Computed values

Compound	Case	Theory	Remark	Average bond distance in metal layer 1 counting inward from the surface (mean of top and bottom) [Å]	Average bond distance in metal layer 2 counting inward from the surface (mean of top and bottom) [Å]	Average bond distance in metal layer 3 counting inward from the surface (mean of top and bottom) [Å]	Average bond distance in metal layer 4 counting inward from the surface (mean of top and bottom) [Å]
unsupported 8-cation-layer HfO₂ (110) slab cleaved from the monoclinic P21/c phase	relaxed in-plane lattice parameters, as-cut surface areas, clean surfaces	r²SCAN+rVV10	not checked against measurements	2.066	2.122	2.114	2.120